Computed values

Formula & Symmetry & Functional & Bulk modulus [GPa] \\
\hline
ordered Si0.5Ge0.5SSe & P1 & PET-OMAD-S+D3(BJ) (machine-learned potential) & 26 \\